Computed values

NbNiAg (P6_3/mmc, No. 194); MACE-MPA-0 (machine-learned potential); bulk modulus 181 GPa